First-principles data

With PBEsol ΔSCF on r2SCAN+rVV10 geometries, we obtain for an In atom (in C4H10In; bonded to 2 C, and to 2 O of the surface) of reacted InEt3 (split into C4H10In (on O) and C2H5 (on In)) on bare amorphous InGaZnO4 (coverage 0.86 per nm²) (remark: its lab check passed, but had no case like this; one small patch, and a learned potential made the glass; other products may be lower) a core-level In 3d5/2 binding-energy shift (relative to the substrate's own line) of -0.15 eV.